Simulation summary

formula  system  functional  calculated direct band gap [eV]  experiment
chalcostibite CuS2Sb  [010] axis strained uniaxially by -2.4%  M06-2X  4.419  unstrained CuS2Sb (Pnma): smallest direct gap 1.6 eV (300 K, optical absorption)